{"formula": "TaReSi4", "sg": "C2/m", "case": "(100) surface, 4.0 Å film", "xc": "WC", "remark": "doubtful: it includes the strain energy of another functional's geometry", "specific surface energy [J/m^2]": 2.40}
{"formula": "tetragonal CoPdNi", "sg": "I4mm", "case": "(100)-oriented surface, d_slab = 6.6 Å", "xc": "DFT (PBE)", "magnetization M [μ_B/atom]": 1.02}